DFT-r2SCAN predicts that a fluorine interstitial in baddeleyite (ZrO2) (q = -1) has a Bader effective charge of an individual Zr atom at a distance of 3.6 Å from the defect center of 2.64 e, a Bader effective charge of an individual O atom at a distance of 4.1 Å from the defect center of -1.36 e and a Bader effective charge of an individual Zr atom at a distance of 4.5 Å from the defect center of 2.65 e.